First-principles data

According to PBEsol, orthorhombic BaPbTi₂O₆ (Amm2, #38) has an E_form of -2.84 eV/atom. At the PBE+U level, RbKNiO2 (C2/c) shows a volume of 19.4 A^3/atom.